DFT results

Calculations on the lead cadmium sulfide Pb6CdS7 [I4/mmm] with DFT-PBEsol yield a computed smallest direct gap of 0.438 eV.

Calculations on Br2CS4 [Pna21] with r2SCAN0 yield a computed smallest direct gap of 3.802 eV.

With DFT-HSE06, we obtain for AlCuSiTe4 [I-4] a computed smallest direct gap of 2.224 eV.

With DFT-HSE06, we obtain for Li4CuBr5 [R3m] a computed smallest direct gap of 3.368 eV.

With DFT-HSE06, we obtain for the strontium niobium oxide Sr2Nb2O7 [C2/m] a computed smallest direct gap of 5.812 eV. As measured, Sr2Nb2O7 (layered perovskite, Cmc21) has a band gap of 3.9 eV.

With DFT-r2SCAN, we obtain for the lanthanum tantalum oxide LaTaO4 [Cmc21] a computed smallest direct gap of 3.935 eV.

Calculations on Cd3HgS3Se [Amm2] with DFT-HSE06 yield a computed smallest direct gap of 1.355 eV and a hole mass (harmonic mean over directions) of 0.323 m_e.

With LAK, we obtain for CuAu-type GaInP2 a computed smallest direct gap of 1.633 eV. In experiments on Ga0.5In0.5P (alloy, F-43m), the band gap is 1.92 eV (298 K, totally disordered alloy, near 1:1 Ga:In).